DFT results

According to HSE06 hybrid DFT, interstitial H near the interface of HfO2/SiO2 on Si0.75Ge0.25(001) strained to Si (6.6 Å into the Si0.75Ge0.25 from interface 4, the lower (001) face of Si0.75Ge0.25 against SiO2, bonded to 2 Si at charge +1, bonded to 1 Si at charge -1) (remark: one site in one model) has a total spin magnetic moment (q = -1) of 0.00 Bohr magnetons, a H–Si bond length, the shortest bond of the H atom, in charge state -1 of 1.625 angstrom and a Q(H) from IAO analysis, charge state -1 of -0.22 e.

According to HSE06 hybrid DFT, near-interfacial V_O defect containing 2 added H atoms, a-Al2O3 on a-InGaZnO4 (5.1 Å into the amorphous Al2O3 from interface 1) (remark: one site in one model) has a total spin magnetic moment (q = +2) of 0.00 Bohr magnetons.

At the HSE06 hybrid DFT level, an As dangling bond (backed by one Al, one Ga and one In) with added Cl near the interface of Al2O3 on As-terminated In0.5Ga0.5As(001) (0.8 Å into the In0.5Ga0.5As from interface 2, the lower As-terminated (001) face of In0.5Ga0.5As against Al2O3) (remark: one site in one model; the passivant doesn't stay bonded at the defect; the defect moves or rebonds away from this site) shows a total spin magnetic moment (q = -2) of 0.00 Bohr magnetons, a Cl–Al bond length, the shortest bond of the Cl atom, in charge state -2 of 2.376 angstrom and a Q(Cl) from IAO analysis, charge state -2 of -0.25 e.

According to HSE06 hybrid DFT, a near-interface Si vacancy at SiO2 on Si(001) (model 3) (0.6 Å into the Si from interface 2, at a site bonded to 2 O + 2 Si) (remark: one site in one model) has a total spin magnetic moment (q = +2) of 0.00 Bohr magnetons and a shortest O-Si distance across the vacancy in charge state +2 of 1.64 angstrom.

At the HSE06-D3(BJ) on r2SCAN+rVV10 geometries level, atomic silicon (one atom) on a freestanding monolayer h-BN nanosheet with a single N-site vacancy (the relaxed defect's two sides differ, and one is called the upper, where it lands from above) shows a total magnetic moment of 1 Bohr magnetons and a computed Eg at Γ (71-atom periodic sheet) of 2.27 eV.

According to HSE06 hybrid DFT, an O vacancy near the interface of amorphous SiO2 on amorphous InGaZnO4 (1.6 Å into the amorphous SiO2 from interface 1, at a site bonded to 2 Si + 1 Zn) (remark: one site in one model) has a total spin magnetic moment (q = +2) of 0.00 Bohr magnetons and a shortest Si-Zn distance across the vacancy in charge state +2 of 2.85 angstrom.

At the HSE06 hybrid DFT level, an Al dangling bond (backed by three N) near the interface of Si3N4 on the polar faces of Al0.25Ga0.75N (0.7 Å into the Al0.25Ga0.75N from interface 1, the metal face, (0001), of Al0.25Ga0.75N against Si3N4) (remark: one site in one model) shows a total spin magnetic moment (q = 0) of 1 Bohr magnetons, an Al–N bond length, the shortest bond of the Al atom, in charge state 0 of 1.916 angstrom, a Q(Al) from IAO analysis, charge state 0 of 0.74 e and a largest local magnetic moment by Hirshfeld analysis, on Al, charge state 0 of 0.45 Bohr magnetons.

At the HSE06 hybrid DFT level, an O vacancy with added H near the interface of SiO2 on the polar faces of 4H-SiC (0.9 Å into the amorphous SiO2 from interface 1, the Si face, (0001), of 4H-SiC against SiO2) (remark: one site in one model; the passivant doesn't stay bonded at the defect) shows a total spin magnetic moment (q = 0) of 1 Bohr magnetons, a H–Si bond length, the shortest bond of the H atom, in charge state 0 of 1.476 angstrom, a Q(H) from IAO analysis, charge state 0 of -0.11 e and a largest local magnetic moment by Hirshfeld analysis, on C, charge state 0 of 0.65 Bohr magnetons.

At the HSE06 hybrid DFT level, the fluorine–oxygen-vacancy complex in the vicinity of the Si(001)–Al2O3 interface (0.2 Å into the amorphous Al2O3 from interface 1, the upper (001) face of Si against Al2O3) (remark: one site in one model) shows a total spin magnetic moment (q = 0) of 1 Bohr magnetons, a F–Si bond length, the shortest bond of the F atom, in charge state 0 of 1.737 angstrom, a Q(F) from IAO analysis, charge state 0 of -0.48 e and a largest local magnetic moment by Hirshfeld analysis, on Si, charge state 0 of 0.47 Bohr magnetons.

According to HSE06 hybrid DFT, Br on S's site in free-standing monolayer 1T-ZrS2 (remark: such sites, shapes and spins missed their lab check) has a μ_spin, net, at charge +1 of 0.0 Bohr magnetons, a d_min(Br–Zr) in charge state +1 of 2.87 angstrom and an atomic charge of Br by Bader partitioning, total charge +1 of -0.65 e.

At the HSE06 hybrid DFT level, Mn on W's site beside a vacancy of S in free-standing monolayer 2H-WS2 (remark: such sites, shapes and spins missed their lab check) shows a μ_spin, net, at charge -2 of 3 Bohr magnetons, a d_min(Mn–S) in charge state -2 of 2.30 angstrom and an atomic charge of Mn by Bader partitioning, total charge -2 of 1.13 e.

At the HSE06 hybrid DFT level, Nb_S point defect in suspended monolayer 2H-MoS2 (remark: such sites, shapes and spins missed their lab check) shows a μ_spin, net, at charge -1 of 2 Bohr magnetons, a d_min(Nb–Mo) in charge state -1 of 2.59 angstrom and an atomic charge of Nb by Bader partitioning, total charge -1 of 0.90 e.